First-principles data

According to r2SCAN-D4/SMD//B3LYP-D4, Hf–O bond cleavage in HfF₃-OHf(OH)₃ (a cluster model of HfO₂) by H₂O₂ in aqueous solution with the reagent's O–O bond left intact (3 further explicit waters, etchant at 1 mol/L, a path on which the metal first binds the new group) (remark: this method missed its lab check; the metal has fewer neighbors than in many solids, so may react far more easily than its film; the metal may hold too few waters; ωB97M-V's barriers on metals are below measured ones; forms with a further bridge, which can be much lower, were left out) has a Gibbs free energy barrier at 25 °C (largest rise from the reactants or any preceding minimum) of 56.0 kJ/mol and a log10 of the pseudo-first-order Eyring rate constant per bond in s⁻¹ at 25 °C and 1 mol/L etchant of 3.0.